formula & symmetry & functional & result \\
\hline
ScGaTe2Se & P21/m & r²SCAN+rVV10 & volume per atom 28.9 Å3/atom \\
ScHfMn3Co & Cm & r2SCAN & calculated density 8.21 g/cm³; E_hull (compound itself excluded from the hull) 47 meV per atom; cohesion energy 4.31 eV/atom; total DOS at the Fermi energy 0.80 per eV per atom \\